First-principles data

Q: What does MACE-MPA-0 (machine-learned potential) give for the platinum nickel germanide Pt$_2$Ni$_3$Ge$_4$ in P3m1?
A: The E$_{form}$ is -0.35 eV atom⁻¹.

Q: What does PBEsol+D3(BJ) give for C18H14O2S2 in P-1 (at 2 GPa)?
A: The calculated band-gap energy is 0.64 eV.

Q: What does HSE06 give for ordered YTe$_{0.5}$S$_{0.5}$ in P6$_3$/mmc?
A: The bulk modulus B$_0$ is 81 GPa.

Q: What does HSE06+D3 give for ordered Zr$_{0.5}$Ti$_{0.5}$S$_2$ in P2/m?
A: The calculated direct band gap is 1.288 eV.

Task: estimate the HSE06 result for α-quartz germanium(IV) oxide in P3$_1$21 (-1% uniaxial strain along [0001]) (remark: doubtful).
Answer: hole effective mass m$_h$* harmonically averaged over directions 3.577 m_e

Q: What does HSE06 give for the Co-Pt-Pd compound Co$_2$PtPd in P4/mmm?
A: The density of states within about 0.2 eV of the Fermi energy is 0.454 states/eV per atom, the spin polarization near the Fermi level is -53.62 % and the highest spin moment of any atom is 2.377 Bohr magnetons.

Task: estimate the RPA@r2SCAN result for the Nb-Rh compound NbRh in P2/m.
Answer: E$_{form}$ -0.42 eV atom⁻¹

Task: estimate the r2SCAN result for Zn9Te2SeC9 in P-62m.
Answer: E$_{form}$ 0.72 eV atom⁻¹